Computed values

β-Si3N4, N vacancy (VN), 3-coordinate N site, mean N–Si bond length 1.73 Å, spin-only moments 0 μB (charge +1) and 1 μB (charge 0)
functional: HISS
remark: such values missed their lab check
photoluminescence linewidth at 0 K for recombination of a conduction-band electron with the defect in charge state +1: 0.60 eV
PL FWHM (0 K, hole capture, initial charge 0): 0.55 eV

4H-SiC, Cr-for-Si substitution (CrSi), k configuration on the Si sublattice, M(q = 0) = 2 μ_B, M(q = -1) = 3 μ_B
functional: HISS
remark: such values missed their lab check
photoluminescence linewidth at 0 K for recombination of a conduction-band electron with the defect in charge state 0: 0.46 eV
PL FWHM (0 K, hole capture, initial charge -1): 0.43 eV

diamond cubic Si, complex formed by a Zn substitutional and the Li interstitial (Zn_Si–Li_i), total magnetic moment 1 μB for q = 0 and 0 μB for q = -1
functional: HISS
remark: such values missed their lab check
photoluminescence linewidth at 0 K for recombination of a conduction-band electron with the defect in charge state 0: 0.18 eV

ferroelectric orthorhombic HfO2, Lu-for-Hf substitution (LuHf), total magnetic moment 1 μB for q = 0 and 0 μB for q = -1
functional: HISS
remark: the same atoms are lower as another defect; such values missed their lab check
photoluminescence linewidth at 0 K for recombination of a conduction-band electron with the defect in charge state 0: 0.55 eV